* LaFe4P12 (Im-3), +1% biaxial strain in the (001) plane: DFT-PBEsol strain energy 3.197 meV atom⁻¹, mean biaxial stress (tension positive) 3.793 GPa